DFT results

amorphous SiOCN with 11% H (modelled as Si40O40N18C10H14), reaction Si-C + H2S → Si-SH + H-C of one molecule with one Si-C bond, mean over 3 typical bonds | r²SCAN on r²SCAN+rVV10 geometries (remark: barely checked against measurements; the glass is a bond-switching model; probably about 0.2 eV too low, to judge by coupled cluster on molecules; many such bonds gave no path) | transition-state energy (relative to the free gas and the empty glass): 2.82 eV | activation barrier (from the molecule's lowest state beside the bond): 2.69 eV
amorphous ZrO2 network, reaction Zr-O + H2S → Zr-SH + H-O of one molecule with one Zr-O bond, local geometry of one bond selected for a low transition state: length 2.01 Å, Zr–O–Zr angles involving it 99° and 151°, 6 O nearest neighbours at the attacked Zr, 3 Zr at the leaving O | r²SCAN on r²SCAN+rVV10 geometries (remark: barely checked against measurements; a learned potential made the glass; other bonds change too; probably about 0.2 eV too low, to judge by coupled cluster on molecules; the search is unsure in glasses with a metal; the highest of 2 saddles; the attacked bond doesn't fully break; a higher saddle may lie on the way) | transition-state energy (relative to the free gas and the empty glass): 1.62 eV
amorphous GeSe network, reaction Ge-Ge + NH3 → Ge-NH2 + H-Ge of one molecule with one Ge-Ge bond, representative site, Ge–Ge bond 2.6 Å, attacked Ge bound to 3 Se and 1 Ge, leaving Ge bound to 2 Se and 1 Ge at 94° and 103° to the bond | r²SCAN on r²SCAN+rVV10 geometries (remark: barely checked against measurements; a learned potential made the glass; probably about 0.2 eV too low, to judge by coupled cluster on molecules; the attacked bond doesn't fully break) | transition-state energy (relative to the free gas and the empty glass): 2.54 eV
borosilicate glass (Si30B8O72 model, Si:B = 15:4), reaction B-O + H2 → B-H + H-O of one molecule with one B-O bond, at a representative 1.36 Å B–O bond, attacked B coordinated by 3 O, leaving O by 1 B and 1 Si, B–O–Si angle 125° | rev-vdW-DF2 on r²SCAN+rVV10 geometries (remark: barely checked against measurements; the glass is a bond-switching model; probably about 0.2 eV too low, to judge by coupled cluster on molecules; the attacked bond doesn't fully break) | transition-state energy (relative to the free gas and the empty glass): 2.04 eV | activation barrier (from the molecule's lowest state beside the bond): 2.19 eV
hydroxylated α-Al2O3(0001) (15.3 bridging OH nm⁻²), reaction O-H* + NbF5 → O-NbF4* + HF (first ligand exchange), periodic cell with a 1.37 nm² cross section | RPBE//r²SCAN+rVV10 (remark: r2SCAN+rVV10 missed its lab check on barriers) | transition-state energy (relative to the separated reactants): 0.63 eV | reverse barrier (from the adsorbed products): 1.19 eV | overall barrier (largest rise from any state to a later one, desorption included): 1.06 eV
amorphous HfAl2O5 network, reaction Al-O + H2 → Al-H + H-O of one molecule with one Al-O bond, single typical site: bond length 1.82 Å, Al under attack with 5 O neighbors, departing O with 3 Al neighbors and angles to the bond of 98° and 132° | PBE0-D3(BJ) on r²SCAN+rVV10 geometries (remark: barely checked against measurements; a learned potential made the glass; other bonds change too; probably about 0.2 eV too low, to judge by coupled cluster on molecules; the search is unsure in glasses with a metal; the attacked bond doesn't fully break) | transition-state energy (relative to the free gas and the empty glass): 2.44 eV | activation barrier (from the molecule's lowest state beside the bond): 1.44 eV
amorphous WO3 network, reaction W-O + HF → W-F + H-O of one molecule with one W-O bond, site-averaged over 3 representative bonds | PBE0-D3(BJ) on r²SCAN+rVV10 geometries (remark: barely checked against measurements; a learned potential made the glass; its cells are open ones, with large voids; probably about 0.2 eV too low, to judge by coupled cluster on molecules; the search is unsure in glasses with a metal; at some sites the attacked bond doesn't fully break) | transition-state energy (relative to the free gas and the empty glass): 0.74 eV
amorphous Zr2Al2O7 network, reaction Zr-O + NH3 → Zr-NH2 + H-O of one molecule with one Zr-O bond, attack at the Zr of one ZrO7 unit, on a typical 2.02 Å bond whose leaving O is linked to 1 Al and 2 Zr at 106° and 121° to it | r²SCAN+rVV10 (remark: barely checked against measurements; a learned potential made the glass; other bonds change too; probably about 0.2 eV too low, to judge by coupled cluster on molecules; the search is unsure in glasses with a metal; the attacked bond doesn't fully break; includes a lasting rearrangement of the glass) | transition-state energy (relative to the free gas and the empty glass): 3.28 eV
amorphous La2O3, reaction La-O + NH3 → La-NH2 + H-O of one molecule with one La-O bond, mean over 3 typical bonds | rev-vdW-DF2 on r²SCAN+rVV10 geometries (remark: barely checked against measurements; a learned potential made the glass; probably about 0.2 eV too low, to judge by coupled cluster on molecules; the search is unsure in glasses with a metal; at some sites the attacked bond doesn't fully break; at some sites a higher saddle may lie on the way; at some sites it includes a lasting rearrangement of the glass) | transition-state energy (relative to the free gas and the empty glass): 1.13 eV
low-k organosilicate glass (SiCOH) with a 1:1 CH3:Si ratio (Si22C22O33H66 supercell), reaction Si-CH3 + HBr → Si-Br + CH4 of one molecule with one Si-CH3 bond, lowest-lying among such bonds considered | rev-vdW-DF2 on r²SCAN+rVV10 geometries (remark: barely checked against measurements; the glass is a bond-switching model; probably about 0.2 eV too low, to judge by coupled cluster on molecules) | transition-state energy (relative to the free gas and the empty glass): 1.00 eV
Si-rich a-SiN:H with 13 at.% H (Si52N56H16 model), reaction Si-H + HCl → Si-Cl + H2 of one molecule with one Si-H bond, cleavage of one typical 1.48 Å bond between the attacked Si (bonded to 1 H, 3 N) and H (bonded to 1 Si) | PBE0-D3(BJ) on r²SCAN+rVV10 geometries (remark: barely checked against measurements; the glass is a bond-switching model; probably about 0.2 eV too low, to judge by coupled cluster on molecules) | transition-state energy (relative to the free gas and the empty glass): 1.32 eV | activation barrier (from the molecule's lowest state beside the bond): 1.82 eV
amorphous HfSiO4, reaction Si-O + NH3 → Si-NH2 + H-O of one molecule with one Si-O bond, at one 1.59 Å bond picked for a low product, with the attacked Si bonded to 4 O, and the leaving O to 1 Si and 1 Hf at an angle of 103° to the bond | PBE0-D3(BJ) on r²SCAN+rVV10 geometries (remark: barely checked against measurements; a learned potential made the glass; probably about 0.2 eV too low, to judge by coupled cluster on molecules; the search is unsure in glasses with a metal; the highest of 2 saddles) | transition-state energy (relative to the free gas and the empty glass): 0.72 eV | activation barrier (from the molecule's lowest state beside the bond): 1.09 eV